DFT results

| Formula | System | Method | Remark | Log10 of the desorption rate constant in s⁻¹ (200 °C) | Log10 of the desorption rate constant in s⁻¹ (300 °C) | Log10 of the desorption rate constant in s⁻¹ (400 °C) |
|---|---|---|---|---|---|---|
| BH₂Br/Mo(110) | - | detailed balance with unit sticking on RPBE//rev-vdW-DF2 | the same calculation in rev-vdW-DF2 missed its lab check on binding energies; some starts fell apart, so it may be short-lived | -5.4 | -1.5 | 1.2 |
| MoOI₂/MoSi₂(10-11) (hexagonal phase, Si termination) | - | detailed balance with unit sticking on rev-vdW-DF2 | this method missed its lab check on binding energies | -29.9 | -21.3 | -15.4 |
| Al(CH3CH(CH2)CH3)2(acac) adsorbed on Al-terminated RuAl(100) | acac: acetylacetonate | detailed balance with unit sticking on r²SCAN+rVV10//rev-vdW-DF2 | the same calculation in rev-vdW-DF2 missed its lab check on binding energies | -9.8 | -4.4 | -0.7 |
| CH3CH2CH2CH3 adsorbed on Rh(211) | - | detailed balance with unit sticking on rev-vdW-DF2 | this method missed its lab check on binding energies | 8.5 | 9.7 | 10.5 |
| c-C(CH₂)CHCHCHCH/Ir(211) | - | detailed balance with unit sticking on r²SCAN+rVV10//rev-vdW-DF2 | the same calculation in rev-vdW-DF2 missed its lab check on binding energies | -29.5 | -21.1 | -15.2 |
| SiHCl₃ adspecies on the Si termination of C54 TiSi₂(111) | - | detailed balance with unit sticking on r²SCAN+rVV10//rev-vdW-DF2 | the same calculation in rev-vdW-DF2 missed its lab check on binding energies; an adsorbed state has a lower form, perhaps behind a barrier; a pose with a barely broken bond is lower; some starts fell apart, so it may be short-lived | 12.5 | 13.0 | 13.3 |
| HCHO adsorbed on Ru(0001) | - | detailed balance with unit sticking on optB88-vdW//rev-vdW-DF2 | the same calculation in rev-vdW-DF2 missed its lab check on binding energies | 3.5 | 5.8 | 7.4 |
| CH2NH adsorbed on Al-terminated γ-TiAl(110) | - | detailed balance with unit sticking on RPBE//rev-vdW-DF2 | the same calculation in rev-vdW-DF2 missed its lab check on binding energies | 10.7 | 12.0 | 12.8 |
| CH₄ adsorbed on the Al/Ni termination of NiAl(110) | - | detailed balance with unit sticking on r²SCAN+rVV10//rev-vdW-DF2 | the same calculation in rev-vdW-DF2 missed its lab check on binding energies | 11.6 | 11.6 | 11.6 |
| TaF₃ on N-terminated ε-TaN(10-11) | - | detailed balance with unit sticking on r²SCAN+rVV10//rev-vdW-DF2 | the same calculation in rev-vdW-DF2 missed its lab check on binding energies | -38.8 | -29.0 | -22.1 |
| Al(C2H5)2(EtCp) adsorbed on Al/Ir-terminated IrAl(110) | - | detailed balance with unit sticking on r²SCAN+rVV10//rev-vdW-DF2 | the same calculation in rev-vdW-DF2 missed its lab check on binding energies | -20.2 | -12.9 | -7.8 |
| Al(N(CH₃)₂)2(acetylacetonate) adsorbed on CoAl(110) with mixed Al–Co termination | acac: acetylacetonate | detailed balance with unit sticking on r²SCAN+rVV10//rev-vdW-DF2 | the same calculation in rev-vdW-DF2 missed its lab check on binding energies; the slab's lower magnetic state isn't used | -9.1 | -3.5 | 0.3 |
| CH₃C(CH₂)OH adsorbed on the Co/Si termination of CoSi₂(110) | - | detailed balance with unit sticking on r²SCAN+rVV10//rev-vdW-DF2 | the same calculation in rev-vdW-DF2 missed its lab check on binding energies | 2.9 | 5.6 | 7.4 |
| HN(CH₃)₂ on the Al-terminated (001) surface of θ-phase CuAl₂ | - | detailed balance with unit sticking on optB88-vdW//rev-vdW-DF2 | the same calculation in rev-vdW-DF2 missed its lab check on binding energies | 4.6 | 6.7 | 8.1 |
| RuCl₄ on Ru/Si-terminated RuSi(110) (CsCl prototype) | - | detailed balance with unit sticking on optB88-vdW//rev-vdW-DF2 | the same calculation in rev-vdW-DF2 missed its lab check on binding energies | -26.4 | -18.6 | -13.2 |
| Al(acac)Cl₂ on the Al/Rh-terminated RhAl(110) surface | acac: acetylacetonate | detailed balance with unit sticking on rev-vdW-DF2 | this method missed its lab check on binding energies | 3.1 | 6.1 | 8.2 |